amorphous InGaZnO<sub>4</sub> containing an H_i defect, charge -1, H coordinated by Ga at 1.60 Å and Zn at 1.77 Å, nearest-neighbour O of H at 2.64 Å by r2SCAN meta-GGA (remark: a learned potential made the glass; this method's wavenumbers just missed their lab check) → largest harmonic wavenumber of the hydrogen vibrations 1775 cm^-1, Q<sub>B</sub>(H) -0.43 e